First-principles data

## freestanding anatase (I41/amd) TiO2 (100) slab with 4 cation layers, bare surfaces
LDA on r²SCAN+rVV10 geometries results
remark: not checked against measurements; these methods wrongly put other TiO2 phases below rutile
relative energy with respect to the bulk rutile phase (P42/mnm): 430.3 meV per cation
bulk energy of the corresponding polymorph with respect to rutile (P42/mnm): -35.8 meV per cation